Crystal & Space group & Case & Functional & Remark & Result \\
\hline
amorphous InGaZnO$_4$ with a low mass density of 5.53 g cm⁻³ & - & O atom (bonded to 1 Ga and 2 Zn; 2.91 Å from the defect) at an O vacancy holding two H (charge 0; as two H on metals; the missing O was bonded to 2 In and 1 Zn; nearest metals In at 2.0 Å, Zn at 2.1 Å, In at 2.1 Å, Zn at 3.6 Å and Zn at 3.6 Å) & LAK on r2SCAN geometries & such values missed their lab check; a learned potential made the glass & ¹⁷O quadrupolar coupling constant C_Q 4.71 MHz \\
F on the O site of an amorphous Al$_2$O$_3$ film stacked between W(110) electrodes & - & 1.9 Å from the outermost atomic plane of the electrode at interface 1, coordinated by 1 Al and 3 W, 8.8×10¹³ cm⁻² & DFT-HSE06 & one site in one model; unstable Bader basins & ΔN$_{Bader}$ of the electrode due to the defect (positive for electrons gained) 0.38; Bader effective charge of the F atom (negative = electrons gained) -0.88 e \\
amorphous SiO2 with 4.1 OH per nm² & - & reaction O-H* + HfI4 → O-HfI3* + HI at a full inhibitor layer of bis(dimethylamino)dimethylsilane (bound by SiMe2(NMe2)2 + H* → SiC4H12N* + C2H7N; 2.1 per nm²), less one molecule per cell,, 1.45 nm² cell & ωB97M-V//r2SCAN+rVV10 & not checked against measurements; an unconfirmed saddle; one patch of a glass that a learned potential made; the reference layer relaxed to a lower form; the slab has a lower form & E$_{TS}$ relative to the separated reactants -0.47 eV; E$_a$ from the adsorbed state 0.74 eV; change in transition-state energy on inhibition, inhibited minus uninhibited, most favourable site on each surface 0.35 eV \\
gaseous CoOI2 & - & name: diiodooxocobalt & r2SCAN-D4//ωB97X-D3(BJ) & not checked against measurements; a ground state's spin is unsure; an electronic state is unsure & adiabatic ionization potential with rearrangement of the cation 8.84 eV; adiabatic electron affinity 4.46 eV \\
amorphous HfO2 with 6.7 OH per nm² & - & reaction O-H* + MoO2Cl2 → O-MoO2Cl* + HCl at a full inhibitor layer of butylphosphonic acid (bound by BuPO3H2 + OH* → PC4H10O3* + H2O; 3.3 per nm²), 1.19 nm² cell & rev-vdW-DF2//r2SCAN+rVV10 & not checked against measurements; one patch of a glass that a learned potential made & E$_{TS}$ relative to the separated reactants 0.36 eV; E$_a$ from the adsorbed state 0.87 eV; change in transition-state energy on inhibition, inhibited minus uninhibited, most favourable site on each surface 1.16 eV; reaction energy before product desorption, relative to the separated reactants 0.21 eV; E(separated products) − E(separated reactants) 0.21 eV \\
freestanding (01$\bar{1}$2)-oriented α-Al$_2$O$_3$ (corundum structure, R$\bar{3}$c) film 8 cation layers thick & - & hkl in the 4.8 × 4.8 × 13.0 Å cell setting, O → 2 F substitution at a coverage of 1 per 24 Å² on each surface & one-shot HSE06 on r2SCAN+rVV10 orbitals and geometries & this method missed its lab check; the k-mesh can miss a band edge & depth of the bulk valence band maximum below the average of the two surface vacuum levels 10.73 eV \\
interstitial N$_2$ molecule in a-GaZnO with Ga:Zn = 1:1 & - & adjacent to a void, where the 0 charge state is an intact N$_2$ molecule with one N coordinated to no cation and the other to Zn at 2.21 Å, E$_F$ at the conduction band edge, with respect to gaseous N$_2$ & DFT-HSE06 & a learned potential made the glass; not checked against measurements; without dispersion; one site in one model & formation energy at charge 0 0.96 eV \\
clean Cu(111) & - & N atom (bonded to 2 H and N, and to Cu of the surface) of intact adsorbed MeNHNH2, surface coverage 1.14 nm⁻² & r2SCAN on r2SCAN+rVV10 geometries & - & Bader charge on N in the ground state -0.81 e; final-state Bader charge of N, including the core-hole charge -0.98 e; adsorbate Bader electron gain in the core-hole state (overstates charge transfer) 0.54 \\
gas-phase dissociation SnH3(NEt2)⁺ → SnH3⁺ + NEt2 & - & - & ωB97M-V//ωB97X-D3(BJ) & not checked against measurements & D(0 K) 2.77 eV \\
removal of one bromine atom from an isolated SbCl$_2$Br molecule to leave SbCl$_2$ & - & - & ωB97M-V//ωB97X-D3(BJ) & not checked against measurements & bond dissociation energy at 0 K 2.69 eV \\
neutral hydrolysis of the Si–N bond in SiH$_3$-NHSiH$_3$ (a cluster model of H-rich nitride or polysilazane) in aqueous solution & - & microsolvated by 3 additional waters, in pure water, associative channel & ωB97M-V/SMD//B3LYP-D4 & this method missed its lab check; the change with temperature is unreliable; ωB97M-V's Si-N barriers are far below those from measured etch rates & ΔG‡(80 °C, largest rise from reactants or any earlier minimum) 107.8 kJ/mol; log10 of the pseudo-first-order Eyring rate constant per bond in s⁻¹ at 80 °C in pure water -3.1; ΔG‡(160 °C, largest rise from reactants or any earlier minimum) 120.4 kJ/mol; log10 of the pseudo-first-order Eyring rate constant per bond in s⁻¹ at 160 °C in pure water -1.6 \\
HfCp2Cl2 adsorbed on diamond(100)-(2×1), with one H on each dimer atom & - & 0.99 intact molecules per nm² & ωB97M-V//r2SCAN+rVV10 & not checked against measurements & adsorbate binding energy E$_b$ (more negative = stronger binding) -0.79 eV \\
amorphous indium zinc oxide with an atomic In:Zn ratio of 1:1 & - & In atom (bonded to 5 O; 3.33 Å from the defect) at interstitial H (charge +1; as a hydroxyl; nearest metals Zn at 2.5 Å, Zn at 2.5 Å, In at 2.8 Å, In at 2.9 Å and In at 3.1 Å) & LAK on r2SCAN geometries & such values missed their lab check, which had only other elements; a learned potential made the glass & QCC C_Q for In-115 171 MHz \\
polar o-phase of HfO$_2$ (Pca2_1) with Sn substituting 6.25% of the cations and 3.12% of the O sites left vacant without charge compensation & - & mechanically free, single Hf$_{30}$Sn$_2$O$_{62}$ SQS, monodomain, long axis as 1, polarization as 3, sign of P taken from the fluorite reference & DFT-HSE06 & not checked against measurements & elastic constant C$_{11}$ 330 GPa; elastic constant C$_{22}$ 371 GPa; elastic constant C$_{33}$ 371 GPa; elastic constant C$_{23}$ 117 GPa; elastic constant C$_{13}$ 89 GPa; elastic constant C$_{12}$ 114 GPa \\
NbVP & Pnma & r2SCAN-relaxed structure, b < a < c & r2SCAN + spin-orbit coupling + Boltzmann transport with a constant mean free path & the same calculation in r2SCAN missed its lab check & ordinary R$_H$ at 295 K (H ∥ a, low-field limit, negative if electron-like) -2.66 ×10⁻¹⁰ m³/C; low-field Hall coefficient R$_0$ for H ∥ b at T = 295 K -1.10 ×10⁻¹⁰ m³/C; ordinary weak-field Hall coefficient at 295 K with the field along the c axis (negative for electron-like carriers) -1.17 ×10⁻¹⁰ m³/C; directional mean of the ordinary Hall coefficient for ω$_{cτ}$ ≪ 1 at 295 K (R$_H$ < 0 for electrons) -1.64 ×10⁻¹⁰ m³/C \\
Sc at the Σ3 (112)[1-10] symmetric tilt grain boundary in bcc Mo & - & one solute atom per 0.73 nm² & DFT-r2SCAN & this method missed its lab check & solute binding energy at the most stable site relative to a substitutional site in bulk Mo, negative if bound 0.00 eV \\
RuO$_4$* → RuO$_3$* + O* on Ru(10$\bar{1}$5) precovered with 8.9 O/nm² & - & slab cell with a surface area of 1.35 nm² & rev-vdW-DF2 & the barrier may be too high, as the path starts above the reactants' lowest state; the layer rearranges into a higher form than its reference, and a lower one may exist; the search may have missed a lower arrangement of the layer; the saddle is mainly another motion than the bond's breaking & length of the breaking Ru-O bond in the transition state 2.15 Å; absolute value of the transition-state imaginary frequency, frozen slab 112 1/cm; q$_{Bader}$(ads) at the TS -1.69 e; change in forward activation energy on including zero-point energy -0.02 eV \\
ε-TaN(10$\bar{1}$1) surface reaction Ta(NH)Br$_4$(ad) + H(ad) → Ta(NH)Br$_3$(ad) + HBr(ad) (N termination) & - & - & optB88-vdW//rev-vdW-DF2 & the same calculation in rev-vdW-DF2 missed its lab check; only an estimate, as no saddle converged; the top lies below the separated reactants or products & energy barrier measured from the isolated adsorbed reactants 1.71 eV \\
isolated He atom on suspended pristine monolayer h-BN & - & - & RPBE-D3(0) on r2SCAN+rVV10 geometries & r2SCAN+rVV10 missed its lab check on the few such cases measured; partly strain, at r2SCAN+rVV10's lattice constant & permeation transition-state energy relative to the gas phase 9.14 eV; activation barrier E$_a$ for the physisorbed species to penetrate the sheet 9.17 eV \\
(31$\bar{4}$0)-plane 180° domain wall of wz-GaN & - & IDB* model, kink interval 3½ cells, step mechanism: kink motion, biaxial strain (in the plane perpendicular to the polarization axis): +3% & r2SCAN+rVV10 & this method missed its lab check & expansion normal to the domain wall 5 pm \\
4H-SiC & - & complex formed by N in an interstitial position and H in an interstitial position, 4H polytype, charge +1, spin 1/2, about Cs symmetry, nucleus: C with 1 H at 1.09 Å, 1 N at 1.35 Å and 2 Si at 1.87 Å, 1.35 Å from the atom with the most spin & r2SCAN on HSE06 geometries & - & spin-up minus spin-down electron count in the atom's Voronoi cell 0.147 electrons \\
gaseous GaMe3(C2H4) & - & name: (ethylene)trimethylgallium & ωB97X-D3(BJ) & - & shortest Ga–C bond length (central atom to ligand) 1.982 Å; longest Ga–C distance from the central atom to a ligand 2.718 Å; smallest C–Ga–C valence angle 118 degrees; maximum bond angle θ(C-Ga-C) 119 degrees; smallest C-Ga-C2H4 angle 94 degrees; largest C-Ga-C2H4 angle 97 degrees \\
rutile SnO$_2$ & P4$_2$/mnm & Co on the Sn site, μ$_i$ = μ$_i$(pure element) for every species & rev-vdW-DF2 with HSE06 band edges & not checked against measurements & formation energy with the Fermi level at midgap 3.09 eV; lowest-formation-energy charge state at midgap 0.00 e \\
Mg-Hf co-doped wurtzite GaN with 16.7% Mg and 16.7% Hf on the cation sites & - & fully relaxed, single Ga$_{32}$Mg$_8$Hf$_8$N$_{48}$ SQS & r2SCAN+rVV10 & - & average QTAIM atomic charge of Ga 1.65 e; average QTAIM atomic charge of Mg 1.70 e; average QTAIM atomic charge of Hf 2.33 e; average QTAIM atomic charge of N -1.77 e \\
gaseous Rh(Me-amd)2 & - & name: bis(N,N'-dimethylacetamidinato)rhodium & ωB97M-V//ωB97X-D3(BJ) & a ground state's spin is unsure; spin-contaminated & ΔE$_{relax}$ (cation, neutral geometry → cation geometry) -0.16 eV \\
adsorbed NH$_3$ + adsorbed Cl → adsorbed NH$_2$ + adsorbed HCl on Si-terminated C54-TiSi$_2$(111) & - & - & r2SCAN+rVV10//rev-vdW-DF2 & not checked against measurements & energy change of the surface reaction, each species adsorbed on its own 0.75 eV \\
gas-phase reaction [La(OH)3]2 → 2 La(OH)3 & - & - & PBE0-D3(BJ) & not checked against measurements & ΔH_298K of dissociation 208.8 kJ/mol; ΔS$_{rxn}$ at 298 K and 1 bar 174 J/(mol K) \\
gas-phase dissociative electron attachment e⁻ + Ni(OMe)2 → Ni(OMe)⁻ + OCH3 & - & - & PBE0-D3(BJ)//ωB97X-D3(BJ) & not checked against measurements; a ground state's spin is unsure & thermochemical onset at 0 K 2.46 eV \\
cyclo[C(CHC)CHCHCHCH]* → cyclo[C(CHC)CCHCHCH]* + H* on Ir(111) & - & - & optB88-vdW//rev-vdW-DF2 & not checked against measurements & energy change of the surface reaction, each species adsorbed on its own 0.61 eV \\
bare Si(001) slab with the (2×1) reconstruction & - & band of the bend of SiH bonded to Ge and two Si (2 modes per cell) at the reacting site after the step Si2H6(g) → Si2H5* + H* (at the two atoms of one dimer (bare Si and bare Ge)), 2.4 nm² per periodic cell & r2SCAN+rVV10 & not checked against measurements; this method's intensities are noisy on Si and Ge, and weak ones by twofold or more; the product may have lower forms & IR intensity per cell from the dynamic dipole normal to the surface 0.0 km/mol \\
F on O's site in amorphous In-Ga-Zn oxide (In:Ga:Zn = 5:1:3) & - & at an O site originally bonded to Ga at 1.92 Å, Zn at 2.14 Å, In at 2.26 Å, In at 2.28 Å, Fermi level at the conduction band minimum, against ½F2 and ½O2 & DFT-r2SCAN & a learned potential made the glass; not checked against measurements; one site in one model; in a larger cell the conduction band may take its electrons & formation energy at charge -1 1.01 eV \\
w-Al$_{0.83}$Sc$_{0.17}$N:Lu with Lu at 12.5% of cation sites & - & fully relaxed, single Al$_{34}$Sc$_8$Lu$_6$N$_{48}$ SQS & DFT (LDA) & the same calculation in r2SCAN+rVV10 missed its lab check & thickness coupling coefficient kt² 21.0 % \\